{"formula": "rhombohedral yttrium oxyfluoride", "sg": "R-3m, rhombohedral", "case": "Pt_Y defect", "xc": "r2SCAN", "remark": "the spin is unsure", "local magnetic moment on the Pt atom in charge state 0, within its PAW sphere [μ_B]": 0.51}